Simulation summary

amorphous SiO2 with 4.1 OH per 100 Å² of surface, reaction O-H* + Ge2H6 → O-GeH2(GeH3)* + H2, cell footprint 1.45 nm² by optB88-vdW//r²SCAN+rVV10 (remark: r2SCAN+rVV10 missed its lab check on barriers; one patch of a glass that a learned potential made; the slab has a lower form) => ΔE‡ (from the adsorbed state) 1.67 eV, ΔE‡ relative to the separated reactants 0.94 eV
clean Si(001)-2×1 with +3.0% in-plane biaxial strain, reaction GeH4(g) → GeH3* + H* (dissociative adsorption) at the two atoms of one dimer (bare Si and bare Si), cell cross-section 2.51 nm² parallel to the surface by HSE06-D3(BJ)//r²SCAN+rVV10 (remark: r2SCAN+rVV10 missed its lab check on barriers) => transition-state energy relative to the adsorbed state 0.32 eV, ΔE_TS with reactants at infinite separation as reference -0.26 eV, activation energy of the reverse reaction 2.21 eV, overall kinetic barrier (largest cumulative energy climb between any state and a later one) 0.32 eV